First-principles data

calcium beryllium oxide CaBeO2 (P3_121) / DD-r2SCANH / calculated electronic band gap: 8.51 eV
cesium palladium chloride Cs2PdCl6 (I4/mmm) / r2SCAN+rVV10 / calculated electronic band gap: 1.06 eV
cesium manganese arsenide CsMnAs (P4/nmm) / r2SCAN+rVV10 / calculated electronic band gap: 1.02 eV
BaLa2O4 (Fd-3m) / r2SCAN / calculated electronic band gap: 3.95 eV
cesium manganese chloride CsMnCl3 (P6_3/mmc) / r2SCAN+U / calculated electronic band gap: 4.58 eV
K2Sr(O2)2 (P-4m2) / r2SCAN / calculated electronic band gap: 2.21 eV
Li2BaW2O8 (P-3) / HSE06 / calculated electronic band gap: 6.76 eV
silver indium sulfide AgInS2 (R-3m) / DD-RSH-CAM with spin-orbit coupling / calculated electronic band gap: 1.15 eV; vs observed: AgInS2 (phase not stated): band gap 1.95 eV
CaS2O6 (R-3m) / r2SCAN / calculated electronic band gap: 6.11 eV
OsAsTe (P21/c) / HSE06 with spin-orbit coupling / calculated electronic band gap: 1.82 eV
rubidium chromium chloride RbCrCl3 (C2/m) / r2SCAN+U+rVV10 / calculated electronic band gap: 1.35 eV
sodium palladium fluoride Na2PdF4 (P2_1/c) / HSE06 / calculated electronic band gap: 3.43 eV
EuRhPd intermetallic (Imma) / r2SCAN / calculated electronic band gap: 0.00 eV
sodium sulfide Na2S (C2/c) / r2SCAN / calculated electronic band gap: 2.40 eV
Rb2LiLuF6 (Fm-3m) / HSE06 / calculated electronic band gap: 9.06 eV
ordered ZrI1.5Br0.5 (Cm) / r2SCANh / calculated electronic band gap: 0.75 eV